Calculated properties

ωB97M-V/C-PCM//B3LYP-D4 predicts that Si–N bond cleavage by F⁻ in the silicon nitride cluster model Si(NH2)2F-NHSiH3 in aqueous solution (plus 4 explicit H2O, etchant conc. 1 M, proceeding associatively) (remark: this method missed its lab check; the change with temperature is unreliable; probably overstates the barrier, as another protonated group would leave first; ωB97M-V's Si-N barriers are far below those from measured etch rates) has a log10(k_Eyring/s⁻¹) per bond at 80 °C with 1 mol/L etchant of 1.1.
r2SCAN-D4/SMD//B3LYP-D4 gives F⁻-induced Ge–O bond scission in the GeO2 model cluster GeCl3-OGeH3 in water (plus 3 explicit H2O, etchant conc. 1 M, proceeding associatively) (remark: this method missed its lab check; the change with temperature is unreliable; rough, as its top isn't a saddle) a log10(k_Eyring/s⁻¹) per bond at 80 °C with 1 mol/L etchant of 5.2.
ωB97M-V/C-PCM//B3LYP-D4 gives the cleavage of the Zr–O bond by HCl in water for the ZrF3-OZr(OH)3 cluster model of ZrO2 (1 M pre-complexed etchant, +3 explicit H2O, new metal-ligand bond forms first) (remark: this method missed its lab check; the change with temperature is unreliable; the metal has fewer neighbors than in many solids, so may react far more easily than its film; the metal may hold too few waters; ωB97M-V's barriers on metals are below measured ones; forms with a further bridge, which can be much lower, were left out) a per-bond log10 TST rate (rate in s⁻¹) for 1 M preassociated etchant at T = 80 °C of 0.3.
PBE0-D3(BJ)/SMD//B3LYP-D4 predicts that the aqueous cleavage of the Si-Si bond of SiH(OH)-SiH2 in the ring SiH(OH)(SiH2)3 (a cluster model of amorphous silicon) by water (in neat water with 3 additional explicit waters, direct route without adduct formation) (remark: this method missed its lab check; the change with temperature is unreliable) has a decadic logarithm of the Eyring–Polanyi rate per bond in s⁻¹ at 80 °C in neat water of 2.0 and a decadic logarithm of the Eyring–Polanyi rate per bond in s⁻¹ at 160 °C in neat water of 2.5.
LC-ωPBE-D3(BJ)/SMD//B3LYP-D4 predicts that the aqueous cleavage of the Sn-O bond of Sn(OH)3-OSn(OH)2CH3 (a cluster model of a tin-oxo resist) by HF with H3O⁺ (1 M pre-complexed etchant, +3 explicit H2O, new metal-ligand bond forms first) (remark: this method missed its lab check; the change with temperature is unreliable; the metal has fewer neighbors than in many solids, so may react far more easily than its film; the metal may hold too few waters; ωB97M-V's barriers on metals are below measured ones; forms with a further bridge, which can be much lower, were left out) has a per-bond log10 TST rate (rate in s⁻¹) for 1 M preassociated etchant at T = 80 °C of 6.0.
PBE0-D3(BJ)/SMD//B3LYP-D4 gives the aqueous cleavage of the In-O bond of In(OH)2(H2O)-OZn(OH)(H2O)2 (a cluster model of an oxide of In, Ga, Zn or Sn, such as IGZO or ITO) by F⁻ (3 additional explicit water molecules, 1 M etchant, pathway in which the metal first binds the incoming group) (remark: this method missed its lab check; the change with temperature is unreliable; the metal has fewer neighbors than in many solids, so may react far more easily than its film; the metal may hold too few waters; ωB97M-V's barriers on metals are below measured ones; forms with a further bridge, which can be much lower, were left out) a log10(k_Eyring/s⁻¹) per bond at 80 °C with 1 mol/L etchant of 6.5.
LC-ωPBE-D3(BJ)/SMD//B3LYP-D4 gives the aqueous oxidation of the Si-Si bond of Si(BH3⁻)(SiH3)(OH)-SiH3 (a cluster model of silicon with boron) by H2O2 (3 further explicit waters, etchant at 1 mol/L, one-step oxidation) (remark: this method missed its lab check; the change with temperature is unreliable) a log10(k_Eyring/s⁻¹) per bond at 80 °C with 1 mol/L etchant of -11.6.
PBE0-D3(BJ)/SMD//B3LYP-D4 gives the aqueous cleavage of the Si-O bond of Si(OH)2(O⁻)-OSiH3 (a cluster model of SiO2 in an alkali) by HF (plus 3 explicit H2O, etchant conc. 1 M, proceeding associatively) (remark: this method missed its lab check; the change with temperature is unreliable) a log10(k_Eyring/s⁻¹) per bond at 80 °C with 1 mol/L etchant of 5.5.
r2SCAN-D4/SMD//B3LYP-D4 predicts that the aqueous cleavage of the Si-N bond of SiH-NH at a corner of the cage Si4(NH)6, whose other corners bear H (a cluster model of silicon nitride) by water (3 further explicit waters, in pure water, associative path) (remark: this method missed its lab check; the change with temperature is unreliable; ωB97M-V's Si-N barriers are far below those from measured etch rates) has a decadic logarithm of the Eyring–Polanyi rate per bond in s⁻¹ at 80 °C in neat water of 1.1 and a decadic logarithm of the Eyring–Polanyi rate per bond in s⁻¹ at 160 °C in neat water of 1.8.
LC-ωPBE-D3(BJ)/SMD//B3LYP-D4 predicts that the wet chemical oxidation of the Si-Ge bond in SiGe (cluster model SiH2(OH)-Ge(GeH3)3) by HO2⁻ in water (reactants plus 3 explicit H2O, etchant conc. 1 M, multistep oxidative route) (remark: this method missed its lab check; the change with temperature is unreliable; ωB97M-V's barriers for Ge and SiGe are far above those from measured etch rates) has a log10(k_Eyring/s⁻¹) per bond at 80 °C with 1 mol/L etchant of 5.0.
r2SCAN-D4/SMD//B3LYP-D4 gives Ge–H bond oxidation in Ge(GeH3)3-H (germanium cluster model) by aqueous H2O2 (single-step oxidation in 1 M etchant, 3 extra water molecules treated explicitly) (remark: this method missed its lab check; the change with temperature is unreliable; B3LYP-D4 and ωB97M-V disagree, so the saddle may be misplaced; ωB97M-V's barriers for Ge and SiGe are far above those from measured etch rates) a log10(k_Eyring/s⁻¹) per bond at 80 °C with 1 mol/L etchant of -0.2.
PBE0-D3(BJ)/SMD//B3LYP-D4 gives the aqueous cleavage of the Si-O bond of Si(OH)2-O in the ring Si(OH)2O(Si(OH)2O)3 (a cluster model of SiO2) by water (helped by H3PO4) (plus 3 explicit H2O, etchant conc. 1 M, proceeding associatively) (remark: this method missed its lab check; the change with temperature is unreliable) a log10(k_Eyring/s⁻¹) per bond at 80 °C with 1 mol/L etchant of -0.2 and a log10(k_Eyring/s⁻¹) per bond at 160 °C with 1 mol/L etchant of 2.0.
r2SCAN-D4/SMD//B3LYP-D4 gives P–F bond cleavage in [PH(O)2-F]⁻ by OH⁻ in aqueous solution (3 extra explicit H2O, [etchant] = 1 M, direct route, no adduct) (remark: this method missed its lab check; the change with temperature is unreliable; continuum solvation is poor at so high a charge) a log10(k_Eyring/s⁻¹) per bond at 80 °C with 1 mol/L etchant of -0.3.
PBE0-D3(BJ)/SMD//B3LYP-D4 predicts that the aqueous oxidation of the Si-Si bond of Si(OSiH3)3-SiH3 (a cluster model of silicon under its native oxide) by HO2⁻ (reactants plus 3 explicit H2O, etchant conc. 1 M, multistep oxidative route) (remark: this method missed its lab check; the change with temperature is unreliable; rough, as its top isn't a saddle) has a log10(k_Eyring/s⁻¹) per bond at 80 °C with 1 mol/L etchant of 5.4.
PBE0-D3(BJ)/SMD//B3LYP-D4 predicts that the aqueous reaction Si(NH2)2F-NHSiH3 + OH⁻ (Si–N scission, SiN_x cluster model) (plus 3 explicit H2O, etchant conc. 1 M, proceeding associatively) (remark: this method missed its lab check; the change with temperature is unreliable; ωB97M-V's Si-N barriers are far below those from measured etch rates) has a log10(k_Eyring/s⁻¹) per bond at 80 °C with 1 mol/L etchant of 3.3.
PBE0-D3(BJ)/SMD//B3LYP-D4 predicts that aqueous-phase Si–O bond scission in the SiO2 model cluster Si(OSiH3)2(OH)-OSiH3 by H2O with the assistance of ethylenediamine (EDA) (plus 3 explicit H2O, etchant conc. 1 M, proceeding associatively) (remark: this method missed its lab check; the change with temperature is unreliable) has a log10(k_Eyring/s⁻¹) per bond at 80 °C with 1 mol/L etchant of 3.9.